{"compound": "Cd2HgS2Se", "space_group": "P3m1, no. 156", "system": "point defect Se_Hg⁰, +1.6% biaxial strain in the (0001) plane of the ordered structure, 24-atom supercell, referenced to the pure elements", "method": "PBE+D3", "remark": "doubtful: it includes the strain energy of another functional's geometry", "formation energy E_f [eV]": 1.48}
{"compound": "Ru-Cu-Al compound RuCuAl4", "space_group": "I422, no. 97", "system": "point defect Va_Cu⁰, 24-atom supercell, referenced to the pure elements", "method": "PBE", "remark": "doubtful: it includes the strain energy of another functional's geometry", "formation energy E_f [eV]": 0.97}